Formula & Symmetry & Method & Energy of mixing from Sn3Si5 and Ge3Si5 in the Pm structure [meV/atom] \\
\hline
SnGe$_2$Si$_5$ & Pm & r²SCAN & 16.99 \\